DFT results

bare Cu(111), O atom (bonded to N, and to Cu of the surface) of intact adsorbed Co(CO)3(NO), coverage 1.14 per nm² | r2SCAN+rVV10 | r(O-N): 1.29 Å | d(O–Cu_surf): 2.03 Å | height relative to the topmost heavy atom of the surface before adsorption: 1.9 Å